Simulation summary

| formula | system | method | remark | energy of the singlet state with respect to the triplet state [kJ/mol] |
|---|---|---|---|---|
| gaseous CuO(hfac) | hfac: hexafluoroacetylacetonate | r²SCAN-D4//ωB97X-D3(BJ) | the singlet is spin-contaminated, so the true gap may be twice this | 30.6 |